Q: What does DFT-LDA give for Ge1 Hf1 O7 Y2 (Cm) (remark: doubtful: it includes the strain energy of another functional's geometry)?
A: The formation energy is -3.37 eV atom⁻¹.

Task: estimate the DFT (PBEsol) result for Co1 Fe1 (Cmmm).
Answer: formation energy 0.01 eV atom⁻¹

Task: estimate the MACE-MPA-0 (machine-learned potential) result for O2 Ru1 S1 Sr1 (P4/mmm).
Answer: formation energy -1.31 eV atom⁻¹

Task: estimate the PBE+D4 result for Cd1 Mg1 O4 Zn2 (Amm2).
Answer: formation energy -1.59 eV atom⁻¹

Q: What does r2SCAN meta-GGA give for HfZr3S8 (P1)?
A: The formation energy is -1.75 eV atom⁻¹.

Q: What does MACE-MPA-0 (machine-learned potential) give for cubic perovskite CaSnO3 (Pm-3m)?
A: The formation energy is -2.23 eV atom⁻¹.

Q: What does DFT (PBEsol) give for As1 Cd1 Cl1 Mg1 (P-6m2)?
A: The formation energy is -0.66 eV atom⁻¹.

Q: What does DFT (PBEsol) give for Hf2 K1 O6 Sc1 (Amm2)?
A: The formation energy is -3.14 eV atom⁻¹.

Task: estimate the PBE+U result for SbNi6AsO12 (F-43m).
Answer: formation energy -1.31 eV atom⁻¹

Task: estimate the PBEsol+D3(BJ) result for Bi1 Sb1 Te3 (Cm) (remark: doubtful: it includes the strain energy of another functional's geometry).
Answer: formation energy -0.09 eV atom⁻¹

Q: What does DFT (PBE) give for Au2ClBr (Amm2) (remark: doubtful: it includes the strain energy of another functional's geometry)?
A: The formation energy is 0.11 eV atom⁻¹.

Task: estimate the PBE+U result for Ag3 Fe1 K2 O4 (Ibam).
Answer: formation energy -0.91 eV atom⁻¹

Q: What does r2SCAN+rVV10 give for Co9 Fe1 Mn2 (P4/mmm) (remark: doubtful: it includes the strain energy of another functional's geometry)?
A: The formation energy is -0.01 eV atom⁻¹.

Q: What does PET-OMat-S (machine-learned potential) give for Co1 Ni1 W4 (R-3m)?
A: The formation energy is 0.72 eV atom⁻¹.

Task: estimate the DFT-LDA result for LiAgH2 (R-3m).
Answer: formation energy -0.22 eV atom⁻¹

Task: estimate the r2SCAN meta-GGA result for AuScO3 (C2/c) (remark: doubtful: it includes the strain energy of another functional's geometry).
Answer: formation energy -1.93 eV atom⁻¹

Experimentally, Fe2O3(H2O) (phase not stated) has a formation enthalpy of -267.2 kcal/mol (298 K).
Q: What does DFT (PBEsol) give for Fe1 H1 O2 (Pnma)?
A: The formation energy is -1.23 eV atom⁻¹.

Task: estimate the r2SCAN+rVV10 result for Ge1 Si3 W2 (Pm) (remark: doubtful: it includes the strain energy of another functional's geometry).
Answer: formation energy -0.21 eV atom⁻¹

Task: estimate the DFT (PBEsol) result for Ba3Pb2 (P43212).
Answer: formation energy -0.61 eV atom⁻¹

Task: estimate the DFT (PBEsol) result for Co2 Pt1 Ru1 Si8 (Pmm2) (remark: doubtful: it includes the strain energy of another functional's geometry).
Answer: formation energy -0.50 eV atom⁻¹

Q: What does DFT-LDA give for N3 Sc2 Y1 (Immm)?
A: The formation energy is -2.44 eV atom⁻¹.

Task: estimate the LAK result for Ag3 Mg1 (Cmmm) (remark: doubtful: it includes the strain energy of another functional's geometry).
Answer: formation energy 0.00 eV atom⁻¹

Q: What does DFT (PBE) give for G-phase Ti6Ni7Al16?
A: The formation energy is -0.56 eV atom⁻¹.

Task: estimate the BLYP result for Hg4ZnS5 (R3m).
Answer: formation energy -0.42 eV atom⁻¹

Task: estimate the DFT (PBE) result for Al2 La3 O9 Ru1 (P4/mmm).
Answer: formation energy -2.86 eV atom⁻¹

In experiments on AuSn4 (phase not stated), the formation enthalpy is -9.25 kcal/mol (298.15 K).
Q: What does DFT-LDA give for η-AuSn4 (Ccce) (remark: doubtful: it includes the strain energy of another functional's geometry)?
A: The formation energy is -0.12 eV atom⁻¹.

Task: estimate the MACE-MPA-0 (machine-learned potential) result for Cl6 Cs2 Pb1 Sn1 (P4/mmm).
Answer: formation energy -1.61 eV atom⁻¹

Q: What does MACE-MPA-0 (machine-learned potential) give for Ag3 Ga2 Li3 (P-6m2)?
A: The formation energy is -0.21 eV atom⁻¹.

Task: estimate the DFT (PBEsol) result for C3 Nb2 Ta1 (Amm2) (remark: doubtful: it includes the strain energy of another functional's geometry).
Answer: formation energy -0.25 eV atom⁻¹

Task: estimate the DFT (PBE) result for Al1 Ga1 O3 (R3m).
Answer: formation energy -2.39 eV atom⁻¹

Task: estimate the DFT (PBE) result for TiHf2NbSi4 (Pmmm) (remark: doubtful: it includes the strain energy of another functional's geometry).
Answer: formation energy -0.43 eV atom⁻¹

Q: What does SevenNet-0 (machine-learned potential) give for ThCr2Si2-type LaCo2P2 (I4/mmm)?
A: The formation energy is -1.03 eV atom⁻¹.